Cu$_{3}$Zn$_{5}$Au$_{3}$ in #8 / DFT (r2SCAN) / density of states N(E) averaged over approximately E$_{F}$ ± 0.4 eV: 0.251 states/eV per atom / mixing enthalpy with respect to C2/m Au$_{3}$Cu$_{8}$ and C2/m Au$_{3}$Zn$_{8}$: -53.91 meV atom⁻¹
Ir$_{2}$Ca$_{3}$Ge$_{4}$ in #12 / HSE12 / density of states N(E) averaged over approximately E$_{F}$ ± 0.4 eV: 0.310 states/eV per atom
CoFeN$_{2}$ in #115 / TM / density of states N(E) averaged over approximately E$_{F}$ ± 0.4 eV: 0.618 states/eV per atom / mixing enthalpy with respect to F-43m CoN and F-43m FeN: -18.93 meV atom⁻¹
AlCuPdRh in #216, neutral rhodium on the palladium site (RhPd), supercell size: 32 atoms / N12 / density of states N(E) averaged over approximately E$_{F}$ ± 0.4 eV: 0.448 states/eV per atom
Heusler FeCo2Ge in Fm-3m, Sb substituting for Ge, 1 in 8 / r2SCAN+rVV10 / density of states N(E) averaged over approximately E$_{F}$ ± 0.4 eV: 0.330 states/eV per atom / total spin magnetic moment of the cell: 48.98 Bohr magnetons / largest single-site spin moment (m$_{max}$): 3.174 Bohr magnetons
Sc4RuInGa2 in R-3m, Hf substituting for Sc (14-fold site), 1 in 16 / hybrid DFT (HSE06) / density of states N(E) averaged over approximately E$_{F}$ ± 0.4 eV: 0.318 states/eV per atom
RuCoZn6 in Pmm2 / DFT (r2SCAN) / density of states N(E) averaged over approximately E$_{F}$ ± 0.4 eV: 0.420 states/eV per atom
Pt4S4Se3Te in P3m1 / hybrid DFT (HSE06) / density of states N(E) averaged over approximately E$_{F}$ ± 0.4 eV: 0.061 states/eV per atom
Y3MnAl3Ge2 in P-62m, neutral Y-on-Al antisite, 27-atom cell / HSE12s (remark: not the ground state) / density of states N(E) averaged over approximately E$_{F}$ ± 0.4 eV: 0.393 states/eV per atom / degree of spin polarisation around E$_{F}$: -8.95 % / total spin magnetic moment of the cell: 10.2 Bohr magnetons / largest single-site spin moment (m$_{max}$): 4.232 Bohr magnetons
Ni$_{9}$Nb$_{3}$Ti$_{2}$Zr in #1 / BEEF-vdW / density of states N(E) averaged over approximately E$_{F}$ ± 0.4 eV: 0.965 states/eV per atom
indium monobismuthide in #129, phosphorus atom occupying a bismuth lattice site (PBi), 25% P doping / DFT (r2SCAN) (remark: doubtful: it relaxed to a cell whose proportions differ from the given one's by over 8%) / density of states N(E) averaged over approximately E$_{F}$ ± 0.4 eV: 0.345 states/eV per atom
Al$_{7}$Ag$_{2}$La$_{2}$Sr in #12 / SG4 / density of states N(E) averaged over approximately E$_{F}$ ± 0.4 eV: 0.445 states/eV per atom
V6PdAl in Pm-3, No. 200, neutral Vac_V center, supercell of 32 atoms / HSE12 / density of states N(E) averaged over approximately E$_{F}$ ± 0.4 eV: 0.682 states/eV per atom
Ga$_{2}$NiPtSr in #67, copper atom occupying a nickel lattice site (CuNi), 1 of 6 replaced / r2SCAN+SOC / density of states N(E) averaged over approximately E$_{F}$ ± 0.4 eV: 0.489 states/eV per atom
Mo$_{2}$Nb$_{2}$CN$_{3}$ in #156 / AM05 / density of states N(E) averaged over approximately E$_{F}$ ± 0.4 eV: 0.418 states/eV per atom
Pd$_{2}$Sr$_{3}$As$_{3}$ in #11, neutral vacant palladium site (VPd), supercell size: 32 atoms / DFT (PBEsol) / density of states N(E) averaged over approximately E$_{F}$ ± 0.4 eV: 0.371 states/eV per atom